DFT results

[HSE06 hybrid DFT] CaPdSn (P4/nmm), at the lattice parameters of CaNiSn (remark: without LO-TO splitting): highest zone-center phonon frequency = 217 cm⁻¹
[PBEsol+SOC] Ca2Fe3CoSi4 (C222) (remark: doubtful: it includes the strain energy of another functional's geometry): energy of mixing from CaFe2Si2 and CaCo2Si2 in the I4/mmm structure = 0.598 meV/atom
[r2SCAN meta-GGA] PtSi4C4Sn (P3m1), under biaxial strain of +1.5% in the (11-20) plane, other dimensions fixed: mean distance to the nearest neighbour = 1.952 Å, shortest distance from C to its first shell of neighbours = 1.855 Å, longest distance from C to its first shell of neighbours = 1.975 Å
[DFT (PBEsol)] AgTlTe (P4/nmm) (remark: doubtful): mean electronic relative permittivity = 17.95, long-wavelength refractive index (mean over directions) = 4.236
[DFT (PBEsol)] Hg4MnSe2Te3 (Imm2) (remark: not the ground state): formation energy = -0.1 eV per atom
[HSE06 hybrid DFT] Ba2TlTaO6 (Fm-3m), -0.8% [001] uniaxial strain: calculated band gap = 4.0 eV
[DFT (PBEsol)] TiSi3C4 (Amm2): shear modulus (Hill average) = 113.7 GPa, Young's modulus (Hill average) = 287.4 GPa, Poisson's ratio (Hill average) = 0.264, longitudinal speed of sound in a polycrystal = 10.20 km/s, transverse speed of sound in a polycrystal = 5.777 km/s
[TASK] FeSbS (Pmn21): density of states within about 0.2 eV of the Fermi level = 0.194 states/eV per atom, spin polarisation near the Fermi level = 40.96 %, largest spin moment on one atom = 1.179 μB
[HSE06 hybrid DFT] Zn6ZrO8 (Fm-3m) (remark: doubtful: it includes the strain energy of another functional's geometry): formation energy = -1.7 eV per atom
[DD-r2SCANH] ordered Cs0.25K0.25Rb0.5MgSb (I4mm): calculated band gap = 2.1 eV
[r2SCAN meta-GGA] ordered In0.5Al0.5P0.75As0.25 (P-4m2) (remark: without LO-TO splitting): highest zone-center phonon frequency = 421 cm⁻¹
[DFT (PBEsol)] Zr2RuSi2 (P4/mbm): elastic constant C33 = 263.7 GPa, elastic constant C44 = 123.6 GPa, Poisson's ratio (Hill average) = 0.280, longitudinal speed of sound in a polycrystal = 6.655 km/s, transverse speed of sound in a polycrystal = 3.679 km/s, elastic Debye temperature = 481.0 K
[MACE-MPA-0 (machine-learned potential)] Cu2CdPbS2Te2 (Fmm2), under 2 GPa: volume = 26 Å³ per atom
[r2SCAN meta-GGA] ordered Cd0.25Hg0.25Zn0.5Te0.75Se0.25 (Cm): volume = 30 Å³ per atom
[WC] TaAuCuZn (F-43m), at the lattice parameters of HfAuCuZn: density of states within about 0.2 eV of the Fermi level = 0.473 states/eV per atom, mean Fermi velocity = 4.478 10⁵ m/s
[SevenNet-l3i5 (machine-learned potential)] TiAg3 (P63/mmc): elastic Debye temperature = 220.6 K